Simulation summary

| crystal | case | theory | remark | log10 of the equilibrium fractional coverage by the intact molecule, ignoring reactions (250 °C) |
|---|---|---|---|---|
| methylated a-SiO2 representing SiOCH, with surface densities of 2.8 nm⁻² for Si-CH3 and 1.4 nm⁻² for OH | (cyclopentadienyl)trimethoxohafnium adsorbed, 1.45 nm² slab cell, gas phase at 10 Pa | transition-state theory on r²SCAN+rVV10 | not checked against measurements; one patch of a glass that a learned potential made; the slab may have a lower form | -8.0 |